Calculated properties

- gaseous Ta(OEt)4⁺, singlet, cation of: tetraethoxotantalum: ωB97X-D3(BJ) centre-to-ligand Ta–O distance 1.831 Å, smallest O–Ta–O bond angle 109 °, largest angle subtended at Ta by two O atoms 110 °
- gaseous TaOCl, name: chlorooxotantalum: ωB97X-D3(BJ) (remark: a ground state's spin is unsure; lacks the spin-orbit correction) Ta–O interatomic distance 1.695 Å, Ta–Cl interatomic distance 2.278 Å, Cl–Ta–O valence angle 113 °
- gas-phase proton-transfer reaction TaCl5 + CH3OH → Ta(CH3O)Cl4 + HCl: ωB97X-D3(BJ) distance between the newly bonded Ta and O atoms in the first product 1.84 Å, Mayer bond order (MBO) of the newly formed Ta–O bond in the first product 1.25, Hirshfeld atomic charge of tantalum in product 1 0.65 e, H-Cl bond length in the second product (bond formed by the reaction) 1.28 Å, Mayer bond order between the newly bonded H and Cl atoms in the second product 0.99
- gas-phase ligand exchange between Ta(CH3O)5 and AlH3 to form TaH(CH3O)4 and AlH2(CH3O): ωB97X-D3(BJ) R_Ta–O (reacting bond in reactant 1) 1.92 Å, Ta–O Mayer bond order in the first reactant (reacting bond) 1.05, Ta Hirshfeld charge (first reactant) 0.87 e, r(Al-H) for the reacting bond of reactant 2 1.59 Å, Mayer's bond order for the reacting aluminum-hydrogen bond in the second-listed reactant 0.95, Hirshfeld partial charge on the Al atom of the second reactant 0.49 e
- the product complex of the gas-phase ligand exchange Ta(CH3O)5 + AlH3 → TaH(CH3O)4 + AlH2(CH3O), singlet: ωB97X-D3(BJ) Ta-O internuclear distance for the bond broken in going from reactants to products 2.15 Å, MBO(Ta–O) for the bond broken during the reaction 0.48, Al-H internuclear distance for the bond broken in going from reactants to products 2.94 Å, MBO(Al–H) for the bond broken during the reaction 0.00, r_Ta–H (bond formed during the reaction) 1.82 Å, Mayer bond index of the Ta-H bond that the reaction creates 0.99
- the third transition state in the aqueous cleavage of the Ta-O bond of TaO(OH)2-OTaO(OH)2 (a cluster model of Ta2O5) by HO2⁻ (keeping its O-O bond), 3 further explicit waters, etchant at 1 mol/L, a path on which the metal first binds the new group; at this point: Ta-O forms and 2 H transfers: B3LYP-D4/C-PCM Ta–O distance to the leaving group 2.175 Å, abs(ν_imag) 180 cm^-1, forming Ta–O bond distance 2.077 Å, entering group–reaction centre–leaving group angle 87 °
- gaseous Ta(OH)4⁻, singlet, anion of: tetrahydroxotantalum: ωB97X-D3(BJ) centre-to-ligand Ta–O distance 1.982 Å, smallest O–Ta–O bond angle 90 °, largest angle subtended at Ta by two O atoms 180 °
- gaseous TaOBr, name: bromooxotantalum: ωB97X-D3(BJ) (remark: a ground state's spin is unsure) Ta–O interatomic distance 1.700 Å, Ta–Br interatomic distance 2.453 Å, Br–Ta–O valence angle 118 °
- gaseous Ta(OMe), name: methoxotantalum: ωB97X-D3(BJ) Ta–O interatomic distance 1.813 Å
- gaseous Ta(OEt)2⁻, triplet, anion of: diethoxotantalum: ωB97X-D3(BJ) (remark: a ground state's spin is unsure) centre-to-ligand Ta–O distance 1.922 Å, angle subtended at Ta by two O atoms 179 °
- first intermediate in the aqueous cleavage of the Ta-O bond of TaO(OH)2-OTaO(OH)2 (a cluster model of Ta2O5) by acetic acid, 3 further explicit waters, etchant at 1 mol/L, a path on which the metal first binds the new group; at this point: with the bond whole and a new group other than water on the metal: B3LYP-D4/C-PCM Ta–O distance to the leaving group 2.007 Å
- TaO(OH)2-OTaO(OH)2 (Ta2O5 cluster model) + HF + H3O⁺ at TS1 of aqueous Ta-O bond cleavage, 3 further explicit waters, etchant at 1 mol/L, its parts already together, a path on which the metal first binds the new group; at this point: Ta-F forms: B3LYP-D4/C-PCM Ta–O distance to the leaving group 1.881 Å, abs(ν_imag) 126 cm^-1, forming Ta–F bond distance 2.912 Å, entering group–reaction centre–leaving group angle 73 °
- gaseous TaOBr⁻, doublet, anion of: bromooxotantalum: ωB97X-D3(BJ) Ta–O interatomic distance 1.730 Å, Ta–Br interatomic distance 2.556 Å, Br–Ta–O valence angle 128 °
- gaseous TaOCl2, name: dichlorooxotantalum: ωB97X-D3(BJ) Ta–O interatomic distance 1.701 Å, centre-to-ligand Ta–Cl distance 2.296 Å, angle subtended at Ta by two Cl atoms 131 °, Cl–Ta–O valence angle 115 °
- gaseous TaOBr2⁺, singlet, cation of: dibromooxotantalum: ωB97X-D3(BJ) Ta–O interatomic distance 1.673 Å, centre-to-ligand Ta–Br distance 2.356 Å, angle subtended at Ta by two Br atoms 109 °, Br–Ta–O valence angle 106 °
- second transition state for cleavage of the Ta–O bond in the Ta2O5 cluster model TaO(OH)2-OTaO(OH)2 by H2PO4⁻ in water, 3 further explicit waters, etchant at 1 mol/L, a path on which the metal first binds the new group; at this point: H transfer: B3LYP-D4/C-PCM Ta–O distance to the leaving group 2.124 Å, abs(ν_imag) 782 cm^-1